- tetragonal Hf₄Ru₅Li (P4/mmm, #123): MACE-MPA-0 (machine-learned potential) isotropic shear modulus μ (Hill approximation) 79.74 GPa, aggregate Young's modulus Y (VRH) 204.9 GPa, elastic stiffness constant C11 313.1 GPa, elastic stiffness constant C12 101.0 GPa, elastic stiffness constant C13 77.16 GPa, elastic stiffness constant C33 294.9 GPa